| Crystal | Symmetry | Case | Functional | Remark | Result |
|---|---|---|---|---|---|
| hydroxylated (-111) surface of monoclinic HfO2, with 2.3 terminal and 2.3 bridging OH per square nanometre | - | ordered monolayer of the aminosilane C10H17NSi (O-H* + R-SiMe2(NMe2) → O-SiMe2R* + HNMe2, R = phenyl), 2.29 molecules per nm², 1 per cell | rev-vdW-DF2 | this kind of calculation missed its lab check; such tilts were far too large | tilt of the tails from the surface normal 52 degrees |
| MgAl2O4 spinel | Fd-3m | Mn on Mg's site | HSE06 | less sure for a partly filled d or f shell; the host's gap may be too narrow; this method missed its lab check | transition level above valence band (+3/+2) 0.39 eV; transition level below conduction band (+3/+2) 6.79 eV; transition level above valence band (+2/+1) 0.92 eV; transition level below conduction band (+2/+1) 6.26 eV; transition level above valence band (+1/0) 2.04 eV; transition level below conduction band (+1/0) 5.14 eV |
| NbBr5 adsorbed on Si-terminated NbSi2(10-12) precovered with 16.9 Nb per nm² | - | 1.53 nm² cell | r²SCAN+rVV10//rev-vdW-DF2 | the same calculation in rev-vdW-DF2 missed its lab check on clean surfaces; the surface itself rearranges; a bond is so stretched that an adsorbate may be little more than its pieces; the layer rearranges into a lower form than its reference; an adsorbed state may be short-lived; it may split as it lands; the layer is metastable | adsorption energy (negative if bound) -7.30 eV |
| Hf(NMe2)4 adsorbed on AlN(10-10), with one OH on each top Al and one H on each top N | - | coverage 1.08 per nm², reacted: split into HfC6H18N3 (on O) and C2H7N (with H from the surface, unbound), 1 Hf-N bond opened | HSE06-D3//r²SCAN+rVV10 | not checked against measurements; the surface is metastable, as it has a lower form; other products may be lower | reactive adsorption energy from the gas (negative if exothermic) -2.52 eV |